Simulation summary

harmonic phonons in HSE06 (as a correction to r2SCAN's) gives Cu2ZnGeSe2S2 in Pmn21, No. 31 an rms vibrational amplitude of germanium along a single axis at 298 K with the HSE06 hybrid functional of 0.087 Å and an average vibrational frequency of Ge (HSE06) of 209 cm^-1. harmonic phonons in HSE06 (as a correction to r2SCAN's) gives orthorhombic distrontium germanide an rms vibrational amplitude of germanium along a single axis at 298 K with the HSE06 hybrid functional of 0.1191 Å and an average vibrational frequency of Ge (HSE06) of 111 cm^-1.